Computed values

- (001) monoclinic Li2CO3 surface, 8.7 Å thin film: PBE VBM depth below vacuum 6.01 eV
- (11-20) ordered PbS0.5Se0.5 surface in R3m, 6.3 Å thin film: LDA VBM depth below vacuum 4.67 eV
- (001) Na1 Si2 surface in P4132, 6.4 Å thin film: rSCAN VBM depth below vacuum 4.30 eV
- (010) monoclinic NaOH surface in P21/m, 5.1 Å thin film: HSE06@PBE VBM depth below vacuum 5.65 eV